- a single Cu adatom at an A step (with a square microfacet) of Hf(0001): transition-state theory on RPBE with PBEsol's prefactor (remark: the same calculation in r2SCAN+rVV10 missed its lab check on barriers; the slab's magnetism may be an artefact) rate per path of descending the step by a hop (25 °C) 660 s⁻¹, rate per path of descending the step by a hop (100 °C) 54000 s⁻¹, rate per path of descending the step by a hop (250 °C) 8.4e+06 s⁻¹, rate per path of descending the step by a hop (400 °C) 1.4e+08 s⁻¹
- reaction Pt(CH3)3(Cp)* → Pt(CH3)2(Cp)* + CH3* on Pt(111): harmonic transition-state theory on RPBE//rev-vdW-DF2 log10 of the reaction probability per collision from the gas (300 °C) -18.1
- ordered Hf₀.₅Zr₀.₅O₂ in No. 7, Ga_Hf-N_O associate, polar orthorhombic phase, Hf and Zr in alternate (001) planes, charge +1, spin 1/2, on the O site with 2 Hf and 1 Zr at a mean 2.11 Å, about C1 symmetry, nucleus: Zr with 7 O at 2.04 to 2.31 Å, 3.08 Å from the atom with the most spin: HSE06 hybrid DFT quadrupole coupling eQVzz/h of ⁹¹Zr -42.4 MHz, field-gradient asymmetry η 0.24, net spin on the atom (in its Voronoi cell) 0.010 electrons, net s spin on the atom (in its PAW sphere) 0.003 electrons, net p spin on the atom (in its PAW sphere) 0.001 electrons, net d spin on the atom (in its PAW sphere) 0.005 electrons
- otherwise clean (001) surface of GaAs in the β2(2×4) structure, reaction PH3(g) + Cl* → PH2* + HCl(g) (exchange with a surface group; the molecule's H atom bonds to the surface group's Cl atom, and the rest of the molecule stays on the surface) at a surface Ga atom at the trench's edge, H adsorbed on a neighbouring As atom, 2.55 nm² slab cell: transition-state theory on r²SCAN+rVV10 (remark: not checked against measurements; a higher saddle may lie on the way; the barrier may be largely the molecule's release from another site; the products lie above the transition state) log10 of the rate of crossing the barrier in s⁻¹ (from the gas at 1 Torr, per free site, 400 °C) -6.0, log10 of the rate of crossing the barrier in s⁻¹ (from the gas at 1 Torr, per free site, 550 °C) -4.4, log10 of the rate of crossing the barrier in s⁻¹ (from the gas at 1 Torr, per free site, 700 °C) -3.3, log10 of the rate constant of crossing the barrier in s⁻¹ (from the adsorbed state, 400 °C) -2.0, log10 of the rate constant of crossing the barrier in s⁻¹ (from the adsorbed state, 550 °C) 0.7, log10 of the rate constant of crossing the barrier in s⁻¹ (from the adsorbed state, 700 °C) 2.6
- a-In–Ga–Zn–O with cation ratio In:Ga:Zn = 3:2:1, O atom (bonded to 2 Ga and 1 Zn; 3.29 Å from the defect) at an O vacancy holding one H (charge +1; as H on metal; the missing O was bonded to 2 In, 1 Ga and 1 Zn; nearest metals Ga at 1.8 Å, Zn at 2.1 Å, In at 2.2 Å, In at 2.5 Å and In at 3.4 Å): r2SCAN meta-GGA (remark: not checked against measurements; a learned potential made the glass; without the cell's charged background, about 0.2 eV higher per unit of positive charge; with the core hole its sign may differ) initial-state O 1s binding-energy shift (relative to its element's mean in the defect-free film) 0.03 eV, initial-state O 1s binding-energy shift (relative to the same atom without the defect) 0.05 eV
- CH₂CHCCH/Rh(100): detailed balance with unit sticking on rev-vdW-DF2 (remark: this method missed its lab check on binding energies) log10 of the desorption rate constant in s⁻¹ (200 °C) -24.9, log10 of the desorption rate constant in s⁻¹ (300 °C) -17.2, log10 of the desorption rate constant in s⁻¹ (400 °C) -11.9
- single Mo atom adsorbed at the B step edge (triangular microfacet) of Zr(0001): RPBE (remark: the same calculation in r2SCAN+rVV10 missed its lab check on metal adatoms; the adatom is metastable, as it's lower once it enters or rearranges the surface; the program warned about an electronic state; the slab's magnetism may be an artefact) adsorption energy at the step's foot, from the free atom (negative if bound) -4.925 eV
- a Ge vacancy near the interface of SiO2 on Si0.5Ge0.5(001) strained to Si, 3.7 Å into the Si0.5Ge0.5 from interface 1, at a site bonded to 1 Ge + 3 Si: HSE06 hybrid DFT (remark: one site in one model; this method missed its lab check) effective correlation energy U (charge -1) 0.15 eV
- β-Ga₂O₃, Znᵢ, charge state +2, free-carrier scattering neglected, defect concentration 1 × 10²⁰ cm⁻³: PBEsol (partly with r²SCAN force constants) + T-matrix and Boltzmann transport (remark: the same calculation in r2SCAN missed its lab check on dopants that give free carriers; the defect's scattering is probably a little low) mean phonon-defect scattering rate (1.5 THz) 9.8 ns⁻¹, mean phonon-defect scattering rate (2 THz) 67 ns⁻¹, mean phonon-defect scattering rate (3 THz) 160 ns⁻¹, mean phonon-defect scattering rate (4 THz) 150 ns⁻¹, mean phonon-defect scattering rate (6 THz) 150 ns⁻¹
- transfer of one oxygen atom from HCHO* to the surface, leaving CH₂*, on Mo(110) initially covered with 2.3 Cp rings/nm², periodic surface cell of 1.75 square nanometres: rev-vdW-DF2 (remark: not checked against measurements) reaction energy (each species adsorbed separately) -1.62 eV
- exchange reaction MoO₂F₂(g) + SiH(CH₃)₃(g) → MoH(O)₂F(g) + SiF(CH₃)₃(g): ωB97X-D3(BJ) activation entropy at 298 K and 1 bar (from separated reactants, singlet path) -167.1 J/(mol K), zero-point contribution to the activation enthalpy (from separated reactants, singlet path) 3.7 kJ/mol
- Rh(Me-amd) adsorbed on Si-terminated MnP-type RhSi(011) (axes b < a < c) precovered with 15.2 Si per nm², 1.58 nm² cell, Me-amd: N,N'-dimethylacetamidinate: rev-vdW-DF2 net Bader charge on the adsorbate -1.54 e, work function change on adsorption -0.87 eV, highest harmonic wavenumber of the adsorbate 3081 cm-1